First-principles data

Formula  Symmetry  System  Theory  Remark  Result
CsNi₃FeO₈  R3̄m  Oᵢ  r2SCAN+U  may include the filling of a band  O–host binding energy for a single guest atom -0.26 eV
Ba8Y4Cu12O25  Cmmm  interstitial O  r²SCAN  -  O–host binding energy for a single guest atom 1.06 eV; volume change on inserting one O atom 0.5 Å3; change in the cell's net magnetic moment due to a single oxygen interstitial 0.00 Bohr magnetons; magnitude of the volume change on inserting one O atom 0.5 Å3